* InAs in F-43m, (111) intrinsic stacking fault, ε_xx = ε_yy = −2% with x and y in the plane, one per 50 Å in a periodic cell: DFT (r2SCAN) (remark: not checked against measurements; a shift away from the gap comes only from the repetition) theoretical decrease in band gap -0.003 eV, valence band edge shift with respect to the perfect crystal 0.008 eV, ΔE_c relative to the perfect crystal (positive = higher in energy) 0.011 eV
* W(110) surface reaction step WCl5(s) + AlH3Cl(s) → WHCl5(s) + AlH2Cl(s), with (s) denoting an adsorbed surface species: harmonic transition-state theory on r²SCAN+rVV10//rev-vdW-DF2 (remark: the same calculation in rev-vdW-DF2 missed its lab check on barriers; a pose with a barely broken bond is lower; the barrier may be far too high, as the path may not begin at the reactant's lowest pose; only an estimate, as no saddle converged) log10(k_rev/s⁻¹) at 300 °C, per site at unit coverages 4.4
* a-InGaZnO4 (low density, 5.53 g/cc), Ga atom (bonded to 5 O; 2.92 Å from the defect) at interstitial H (charge -1; as H on metal; nearest metals Zn at 1.7 Å, Ga at 1.8 Å, Zn at 2.2 Å, Ga at 2.9 Å and Ga at 3.1 Å): LAK on r²SCAN geometries (remark: such values missed their lab check; a learned potential made the glass; usually not the lowest form at this charge) nuclear quadrupole coupling constant C_Q of ⁷¹Ga 23.9 MHz
* R3m phase of InGaZnO4 with antimony impurities occupying 6.25% of the zinc lattice sites (7.7×10²⁰ per cm³), host crystal with unmixed Ga and Zn layers at its undoped r2SCAN lattice constants, regularly spaced neutral dopants on sites with mirror symmetry only, without spin-orbit effects: LAK on r²SCAN geometries (remark: the same calculation in HSE06 missed its lab check) optical m* for n-type carriers 0.452 mₑ, unscreened plasma frequency 1.53 eV
* bare Ru(0001), reaction Ru(EtCp)(NC4H4) → C11H12NRu* + H* (by C-H scission; Ru(EtCp)(NC4H4) = (ethylcyclopentadienyl)(pyrrolyl)ruthenium), 1.01 nm² cell: r²SCAN+rVV10 (remark: this method missed its lab check on barriers; crowded by its periodic images; the adsorbed molecule has a nearly broken bond) energy barrier with respect to the adsorbed state 0.90 eV
* gaseous AcOH, name: acetic acid: r²SCAN-D4//ωB97X-D3(BJ) adiabatic IP 10.22 eV
* gaseous GaCl(OiPr), name: chloro(isopropoxo)gallium: binary-encounter-Bethe (BEB) theory on Hartree-Fock orbitals with an ωB97M-V threshold (remark: not checked against measurements) electron collisional ionisation rate coefficient in a Maxwellian plasma with kT_e = 2 eV 3e-16 m³/s, electron collisional ionisation rate coefficient in a Maxwellian plasma with kT_e = 3 eV 2.5e-15 m³/s, electron collisional ionisation rate coefficient in a Maxwellian plasma with kT_e = 5 eV 1.7e-14 m³/s, electron collisional ionisation rate coefficient in a Maxwellian plasma with kT_e = 10 eV 9.6e-14 m³/s
* one N atom replacing one O atom in amorphous In-Ga oxide (In:Ga atomic ratio 1:5), 3-fold O site, pre-defect bonds to Ga of 1.84/1.84/1.92 Å: hybrid DFT (HSE06) (remark: a learned potential made the glass; not checked against measurements, and a related check on crystals missed; a single hole may be bound too weakly; one site in one model; includes a lasting rearrangement of the glass) effective correlation energy U -0.31 eV